PBEsol gives a (001)-oriented rutile magnesium fluoride surface (13.8 Å slab) an ionisation energy of 7.82 eV.
r²SCAN gives Cd₃Zn₂S₅ (space group Cm) a hole effective mass m_h* harmonically averaged over directions of 0.411 m0.
r²SCAN gives a lead-on-lanthanum substitution (Pb_La) in MgLa₂GeO₆ (space group R3̄) (1 in every 6 substituted) an energy of substitution of 7.74 eV.
HISS+SOC predicts that a (112̄0)-oriented YAuSi surface (space group P6₃mc) (4.3 Å slab) has an ionisation energy of 4.50 eV.
LDA predicts that MgCdZnSe₂S (space group C2) has a conduction-band effective mass of 0.13 m0.
AM05 predicts that the neutral rhodium vacancy (V_Rh) in CrIr₂Rh (space group P4/mmm) (relative to the pure elements, supercell of 32 atoms) (remark: doubtful: it includes the strain energy of another functional's geometry) has a formation energy E_f of 3.40 eV.
LDA gives the (101) surface of Pd2Ge (space group I4/mmm) (13.3 Å film) (remark: doubtful: it includes the strain energy of another functional's geometry) a surface energy γ of 1.13 J m⁻².
r²SCAN gives P substituting for Ge in Sc2GeTe (space group P63/mmc) (1 in 8) an energy of substitution of -1.67 eV.
HSE06 predicts that a neutral indium antisite on the lanthanum site (In_La) in La₃RhIn₃Si₂ (space group P31m) (relative to the pure elements, supercell of 27 atoms) (remark: doubtful: it includes the strain energy of another functional's geometry) has a formation energy E_f of 2.55 eV.
PBEsol gives a neutral native phosphorus interstitial (Pᵢ) in BaRu₂AsP (space group I4mm) (25 atoms/cell) a density of electronic states g(E) within roughly 0.4 eV on either side of the Fermi level of 0.352 states/eV per atom.
LDA gives K2CuP (space group Cmcm) a calculated widest band gap in the vicinity of the Fermi level of 1.046 eV and a calculated highest occupied to lowest unoccupied eigenvalue gap of 1.046 eV.
PET-OMat-S (machine-learned potential) gives La₄Co₃PdGe₄N₄ (space group I4̄2m) a formation energy from the elements of -0.88 eV atom⁻¹.